Calculations on the Mn_{Zr} defect in monoclinic zirconia (P21/c) (charge state +2, total spin 1/2, approximate point group C1) with HSE06 (remark: the ground state is unsure; may be spin-contaminated) yield a net spin on all the Mn atoms of 3.01 electrons, a net spin on all the O atoms of -2.10 electrons and a net spin on all the Zr atoms of 0.08 electrons.
With HSE06, we obtain for C on O's site next to interstitial Cu in α-quartz SiO2 (P3221) (in its lowest form at each charge) (remark: the spin is unsure; not checked against measurements) a transition level above valence band (+1/0) of 3.09 eV, a pressure coefficient of the transition level's height above the valence band (+1/0) of 52 meV/GPa and a pressure coefficient of the transition level's depth below the conduction band (+1/0) of 53 meV/GPa.
With DD-PBE0 on HSE06 geometries, we obtain for Ge_{Al}–O_{N} in 2H-aluminum nitride (charge +1, spin 1/2, about Cs symmetry, nucleus: Ge with 3 N at 1.89 to 1.90 Å, part of the defect and with the most spin) (remark: this charge is never the stable one; the isotropic part lacks core polarization) an isotropic ⁷³Ge hyperfine coupling a of -557 MHz and an axial ⁷³Ge hyperfine coupling b (A∥ = a + 2b) of -21.6 MHz.
Calculations on an interstitial H atom near the interface of Al0.25Ga0.75As strained in-plane to GaAs(001) (7.0 Å inside GaAs from interface 2, neighbours 1 As + 1 Ga (charge +1) and 1 Ga (charge -1)) with HSE06 (remark: one site in one model; shallow levels aren't counted; its depth differs with its charge) yield a stable charge with the Fermi level at the VBM of GaAs of 1 e and a stable charge with the Fermi level at the CBM of GaAs of -1 e.
Calculations on a Zn atom (neighbours O at 2.05, 2.07, 2.15, 2.20 and 2.46 Å; nearest metal Ga at 2.77 Å; 3.36 Å from the defect) at an O vacancy holding one H (charge 0; as H on metal; the missing O was bonded to 2 In and 1 Ga; nearest metals Ga at 1.7 Å, In at 2.0 Å, In at 2.4 Å, Ga at 3.3 Å and Zn at 3.4 Å) in amorphous InGaZnO4 generated with a cooling rate of 3 K/ps with HSE06 on r2SCAN geometries (remark: a learned potential made the glass; it may ionize in a larger cell; this form is never the stable one in HSE06) yield a net s spin on the atom (in its PAW sphere) of 0.038 electrons, a net p spin on the atom (in its PAW sphere) of 0.029 electrons and a net d spin on the atom (in its PAW sphere) of 0.015 electrons.
Calculations on rhenium cluster (n = 6) on a bare monoclinic-phase HfO2(-111) substrate (lowest-energy structure found, unreacted with the surface) with PBEsol (remark: the same calculation in r2SCAN+rVV10 missed its lab check; rests on an intact structure that is metastable against reacting with the surface; a cluster changed between flat and heaped in this method; the flat form isn't level) yield a binding energy per atom against isolated adatoms (positive if bound) of 3.30 eV, an energy to detach one atom as an isolated adatom of 3.72 eV, an energy to split into adsorbed clusters of 4 and 2 atoms of 5.23 eV and an energy to split into adsorbed clusters of 3 and 3 atoms of 5.38 eV.
Calculations on the acid ionization of [Ta(H2PO4)2(OH)3(H2O)] to [Ta(HPO4)(H2PO4)(OH)3]⁻ and H⁺ with loss of H2O in aqueous solution (ligand, in any protonation state: phosphate) with ωB97M-V/SMD//B3LYP-D4 with no outer waters and a literature proton hydration energy (remark: this method missed its lab check; the method's mean absolute error on like measurements is 4.1 log units) yield a pKa at 25 °C of -0.4 and a standard Gibbs energy of reaction at 25 °C of -2.1 kJ/mol.
Calculations on N_{O}–Zr_{In} in bixbyite indium oxide (Ia-3) (defect charge 0, C1 point symmetry) with r²SCAN yield a bond length N-Zr (at the defect) of 2.069 Å and a net spin moment of 0 μB.
Calculations on Ru at the coincidence-site interface formed by Rh(111) and wurtzite-type AlN(000-1) with N termination (one solute per 0.75 nm² of interface, lattice-matched at 4:3 surface cells with a 30° twist, mismatch strain of -0.1% and -0.1% taken up by AlN) with r²SCAN (remark: not checked against measurements; an idealized interface, with no sites tried inside the AlN) yield a segregation energy from a substitutional site in bulk Rh (negative if bound) (most stable site) of -0.08 eV.
Calculations on F_{O}–F_{O} in theta-alumina (charge -1, spin 1/2, on the O site with 3 Al at a mean 1.83 Å and the O site with 3 Al at a mean 1.79 Å, about C1 symmetry, nucleus: O with 3 Al at 1.79 to 1.84 Å, 3.36 Å from the atom with the most spin) with PBEsol on HSE06 geometries yield an isotropic ¹⁷O hyperfine coupling a of -46.8 MHz, an axial ¹⁷O hyperfine coupling b (A∥ = a + 2b) of -4.06 MHz, a quadrupole coupling eQVzz/h of ¹⁷O of 2.52 MHz and a net spin on the atom (in its Voronoi cell) of 0.035 electrons.
With HSE06, we obtain for substitutional Nb on an Hf site near the amorphous HfO2/amorphous SiO2 interface (z = 0.2 Å into a-HfO2 (z = 0 at interface 2), bonding neighbors: 7 O) (remark: one site in one model) a net spin moment (charge state 0) of 1 μB, a length of the Nb atom's shortest bond, to O (charge state 0) of 1.996 Å, an intrinsic atomic orbital (IAO) charge of the Nb atom (charge state 0) of 1.66 e and a largest Hirshfeld spin of one atom, on Nb (charge state 0) of 0.80 μB.
With harmonic transition-state theory on optB88-vdW//rev-vdW-DF2, we obtain for the reaction Rh(C2H4)2(Cp)* → Rh(C2H4)2* + (Cp)* on Rh(211) precovered with 1.7 (Cp) per nm² (1.78 nm² cell) (remark: the same calculation in rev-vdW-DF2 missed its lab check on clean surfaces' barriers; the saddle has no imaginary mode on a rigid slab; the search may have missed a lower arrangement of the layer; the saddle is mainly another motion than the bond's breaking; may be too fast, as any rise to the separated fragments isn't counted) a log10 of the reaction probability per collision from the gas (300 °C, if the layer doesn't block it) of 0.0.
Calculations on mode I cleavage on (211) in MgO (magnesium oxide) (Fm-3m) (cleaved between atomic layers 0.86 Å apart, each surface terminated by both Mg and O) with PBEsol on rescaled r2SCAN geometries (remark: not checked against measurements; the clean faces are a reconstruction, which may need heat to form) yield a relaxed work of separation (both faces together, in the 1×1 cell) of 5.89 J/m².
Calculations on an O atom (bonded to 2 Ga and 1 Zn; 3.43 Å from the defect) at interstitial H (charge -1; as H on metal; nearest metals Zn at 1.7 Å, In at 1.8 Å, Ga at 2.8 Å, Ga at 2.9 Å and Ga at 3.4 Å) in amorphous In-Ga-Zn oxide (In:Ga:Zn = 1:4:1) with LAK on r2SCAN geometries (remark: such values missed their lab check; a learned potential made the glass; usually not the lowest form at this charge) yield a quadrupole coupling C_Q of ¹⁷O of 4.91 MHz.
Calculations on a bilayer of GaSe-type In2SSe (S-In-In-Se from the bottom) on InSe midway between AbbA BaaB and AbbA CbbC stacking (stacking sequence read from the bottom up, capital letters denote anions, lattice-matched by strain) with LDA (remark: not checked against measurements) yield an energy relative to AbbA BaaB stacking of 18.42 meV per unit cell, an interlayer spacing between the facing atomic planes of 2.990 Å and an electrostatic potential step (vacuum above minus below) of 149.3 mV.
Calculations on an ordered alloy with iridium at a site fraction x = 1/16 on the copper sublattice of Cu (copper) (Fm-3m) (charge-neutral Cu15Ir supercell (Im-3m) under uniaxial tensile stress along [110]) with PBEsol (remark: not checked against measurements; earlier instabilities weren't tested) yield an ideal tensile strength (first peak of the true stress) of 5.89 GPa, an engineering tensile strain at the peak stress of 7.5 % and a change in the ideal tensile strength from the pure host's of 3.9 %.
With harmonic transition-state theory on optB88-vdW//rev-vdW-DF2, we obtain for the reaction HfCpNCl2* + H* → HfCpNCl* + HCl* on Hf/N-terminated HfN(100) (remark: the same calculation in rev-vdW-DF2 missed its lab check on barriers; freeing the products takes more than this barrier; only an estimate, as no saddle converged; a reactant or product has no intact minimum) a log10 of the forward rate constant in s⁻¹ (200 °C, per site at unit coverages) of -11.4, a log10 of the forward rate constant in s⁻¹ (300 °C, per site at unit coverages) of -7.2 and a log10 of the forward rate constant in s⁻¹ (400 °C, per site at unit coverages) of -4.3.
Calculations on a wurtzite-phase Zn0.67Mg0.33O (0001) layer between two grounded Ru (0001) contacts (abrupt-interface single-domain model, film of 8 cation layers, zigzag-chain ordering of the minority cation, hcp Ru coherently strained to the film) with LDA on r2SCAN+rVV10 geometries (remark: the same calculation in r2SCAN+rVV10 missed its lab check; a band edge is near the Fermi level in r2SCAN+rVV10, so carriers may spill into the film; includes any change in the interface's bonding) yield a change in the electron barrier on polarization switching (pointing away from the electrode minus toward it) of -0.95 eV.
With PBEsol, we obtain for Ca migration by the interstitial mechanism in alpha-quartz GeO2 (P3121) (path: the lowest for long-range travel along one line, charge +2) (remark: not checked against measurements) a migration barrier of 0.22 eV, a migration volume (positive if pressure raises the barrier) of 0.0 Å³, a slope of the migration barrier with tensile biaxial strain in the (001) plane of -5 meV/%, a slope of the migration barrier with tensile strain under uniaxial stress along [100] (minimum over orientations) of -59 meV/% and a slope of the migration barrier with tensile strain under uniaxial stress along [100] (maximum over orientations) of 30 meV/%.
With rev-vdW-DF2, we obtain for the band of the C-C stretch of CH bonded to two C and Ru (mixed with the C-C stretch of CH2 bonded to two C; bend of CH bonded to two C and Ru; the higher in wavenumber of 2 such; 2 modes per cell) at the reacting site after the step Ru(EtCp)2 → C14H17Ru* + H* (Ru(EtCp)2 dissociates at a C-H bond of an ethyl's CH3) on clean Ir(111) (computational cell 1.0 nm² in area) (remark: such values missed their lab check in r2SCAN+rVV10; the product may have lower forms) a harmonic wavenumber (intensity-weighted mean) of 1457 cm-1.
Calculations on the reaction SiBr3CH3* → SiBr3* + CH3* on Si-terminated HfSi(210) (axes b < c < a) with r2SCAN+rVV10//rev-vdW-DF2 (remark: not checked against measurements) yield a reaction energy (each species adsorbed separately) of -0.78 eV.
Calculations on a Si dangling bond (backed by three Si, a centre of the Pb family) near the interface of SiO2 layer on Si(001) (model no. 2) (1.2 Å into the Si from interface 2, total charge 0, reaction: Si-H + NH3 → Si-NH2 + H2) with HISS + transition-state theory with a kT/h prefactor (remark: one path at one site in one model; the bonds that change differ from those named; not checked against measurements) yield a log10 of the zero-point-corrected forward rate per second (at 125 °C) of -12.5 and a log10 of the zero-point-corrected forward rate per second (at 400 °C) of -1.9.
Calculations on a bilayer of GaSe-type Ga2SSe (S-Ga-Ga-Se from the bottom) on H-MoTe2 sliding from AbA BccB to AbA CaaC stacking (stacking sequence read from the bottom up, capital letters denote anions, lattice-matched by strain) with rev-vdW-DF2 (remark: not checked against measurements; sensitive to the choice of valence shells) yield an interlayer binding energy (in AbA BccB stacking) of 18.75 meV/Å², a sliding barrier (out of AbA BccB stacking) of 23.03 meV per unit cell, a sliding barrier per area (out of AbA BccB stacking) of 2.049 meV/Å², a sliding barrier (out of AbA CaaC stacking) of 9.86 meV per unit cell and a peak interlayer shear stress (out of AbA BccB stacking) of 450 MPa.
With r2SCAN+rVV10, we obtain for the reaction Si-CH3 + CH3OH → Si-OCH3 + CH4 of one molecule with one Si-CH3 bond in organosilicate glass (SiCOH) with CH3/Si = 1/3 (Si30C10O55H30 model) (single site chosen for a low-energy transition state: bond length 1.84 Å, Si under attack with 3 O and 1 C neighbors, departing C with 3 H and 1 Si neighbors and angles to the bond of 110°, 111° and 112°) (remark: not checked against measurements; the glass is a bond-switching model) an energy of the molecule beside the bond before it reacts (relative to the free gas and the empty glass) of -0.55 eV.
Calculations on an O atom (bonded to 2 In and 2 Zn; 2.64 Å from the defect) at interstitial H (charge -1; as H on metal; nearest metals Zn at 1.7 Å, In at 2.0 Å, Zn at 2.8 Å, In at 3.3 Å and Zn at 3.4 Å) in amorphous mixed oxide of indium, gallium and zinc in the atomic proportions 1:1:4 with HSE06 on r2SCAN geometries (remark: such values missed their lab check; a learned potential made the glass; usually not the lowest form at this charge) yield a quadrupole coupling C_Q of ¹⁷O of -2.44 MHz.
Calculations on a 5-atom Ta cluster on Si(111), with one CH3 on each top Si atom (lowest form found, unreacted with the surface) with PBEsol (remark: the same calculation in r2SCAN+rVV10 missed its lab check; includes a change of depth between the clusters; rests on an intact structure that is metastable against reacting with the surface) yield an energy to split into adsorbed clusters of 3 and 2 atoms of 6.38 eV.
With r2SCAN+rVV10, we obtain for a polar Pca2_1 Hf0.5Zr0.5O2(001) slab between the Ti faces of two TiN(111) electrodes shorted together (thickness 8 cation planes, ordered alloy, rock-salt TiN strained to the film's in-plane lattice, abrupt single-domain, P relative to the cubic fluorite reference, Pt in place of the metal of the top interface's first electrode plane, P oriented away from the top interface) (remark: the same calculation in HSE06 missed its lab check; an electrode reconstructed; the film became distorted at an interface) an electron barrier (interface that the polarization points away from) of 2.62 eV, an electron barrier (interface that the polarization points toward) of 0.56 eV, a hole barrier (interface that the polarization points away from) of 1.96 eV and a hole barrier (interface that the polarization points toward) of 4.01 eV.
Calculations on the reaction 5 TiI4(g) + 23 SiH3N(CH3)2(g) → Ti5Si3(s) + 23 CH3NCH2(g) + 20 SiH3I(g) + 16 H2(g) with CCSD(T) with measured sublimation enthalpies and rev-vdW-DF2's formation energy of the solid yield a reaction enthalpy at 298 K of 31.79 eV.
With harmonic transition-state theory on optB88-vdW//rev-vdW-DF2, we obtain for the reaction Al(CH2CHCH2)(N(CH3)2)* → Al(N(CH3)2)* + CH2CHCH2* on Al-terminated Ni2Al3(10-11) (remark: the same calculation in rev-vdW-DF2 missed its lab check on barriers; the barrier may be too low, as DFT didn't follow the whole path) a log10 of the forward rate constant in s⁻¹ (200 °C) of 2.5, a log10 of the forward rate constant in s⁻¹ (300 °C) of 4.5, a log10 of the forward rate constant in s⁻¹ (400 °C) of 5.9 and a log10 of the backward rate constant in s⁻¹ (300 °C, per site at unit coverages) of 5.0.
Calculations on substitutional F on the O site in amorphous In-Ga-O (In:Ga = 1:1) (O site, originally CN = 3 with r(O–Ga) = 1.88, 1.90 Å and r(O–In) = 2.18 Å) with HISS (remark: a learned potential made the glass; not checked against measurements; one site in one model; one of its charges may have a lower form; a lower form exists; may include the glass's own relaxation; it settled at another place or with other bonds) yield a transition level below conduction band (+1/-1) of -0.79 eV.
Calculations on V_{N}–H_{i} in c-boron nitride (charge +1, nearly C3v symmetry, local vibrational mode: the only one, mainly a stretch of B-H) with r²SCAN yield a harmonic wavenumber of 2194 cm-1, a harmonic wavenumber (D in place of the defect's H) of 1610 cm-1 and a harmonic wavenumber (¹⁰B in place of ¹¹B at a B 1.22 Å from the defect's H) of 2201 cm-1.
With rev-vdW-DF2, we obtain for atomic H on the ferromagnetic Ni(111) surface (least strongly bound atom of the H adlayer (10.5 nm⁻², 5 per cell), lowest-energy site, other adatoms remaining on the surface) a largest displacement of a host atom (in the cell, from all its H atoms together) of 0.10 Å and a strain energy of the host lattice (in the cell, from all its H atoms together) of 0.06 eV.